First-principles data

Mg9V2O12 in C2/m was studied in hybrid DFT (HSE06), where its calculated band gap equals 2.9 eV.
the Y3Pt2Ge3(0 1 0) surface in Cmcm was studied in DFT (r2SCAN), where its work function equals 3.1 eV.
Within r2SCAN+rVV10, the LaCu3S3(10-11) surface in R-3 is found to have a surface energy of 0.7 J/m².
Mo6NiZn3N2 in P2_1 was studied in DFT (r2SCAN), where its energy of formation equals -0.2 eV per atom.
Within r2SCAN+rVV10, LiAsTeO6 in R3 is found to have a volume of 11 Å³ per atom.
Within hybrid DFT (HSE06), Na3LiMo6Se8 in P1 is found to have a calculated least direct gap of 2.00 eV and a calculated band gap with spin-orbit coupling of 1.90 eV.
Zr3TlC2Sb in P3m1 was studied in DFT (r2SCAN), where its volume equals 18 Å³ per atom.
Within DFT (r2SCAN), Li3CaYSiN4 in C2/m is found to have a density of 3.50 g/cm³, an energy above competing phases of 68 meV/atom and a cohesive energy of 4.65 eV/atom.
Within DFT (r2SCAN), Rh2Ir2Cu in R-3m is found to have a density of 15.97 g/cm³, an energy above competing phases of 36 meV/atom, a cohesive energy of 5.79 eV/atom and a states at Fermi level of 0.88 per eV per atom.
Within r2SCAN+U, B-phase vanadium dioxide is found to have a shear modulus of 63 GPa and a Young's modulus of 169 GPa.
lead scandium niobate in R3 was studied in hybrid DFT (HSE06), where its net moment equals 0.0 μB per atom.
Within DFT (r2SCAN), Co18Pt6Cu3Si in P-3m1 is found to have a volume of 12 Å³ per atom.
Within DFT (r2SCAN), a dilute O solute in Sc5Ti4N7 in C2/m is found to have a heat of solution of O on N's site of -6.48 eV, a heat of solution of O on N's site at saturation of 0.53 eV and a change of volume by one atom of O on N's site of -1.1 Å³.
Within the study of adsorption in HSE06+D4 (starting from r2SCAN's structures), the (001) surface of Mg13Ni4VO18 in P4/nmm is found to have an adsorption energy of CO by HSE06+D4 of -1.23 eV, an adsorption energy of H2O by HSE06+D4 of -0.67 eV and an adsorption energy of CO less that of H2O by HSE06+D4 of -0.56 eV.
Within DFT (r2SCAN), Al2Ge3O9 in P321 is found to have a volume of 14 Å³ per atom.
Within r2SCAN+U, LaMoO4 in P2_1/c is found to have a net moment of 0.0 μB per atom.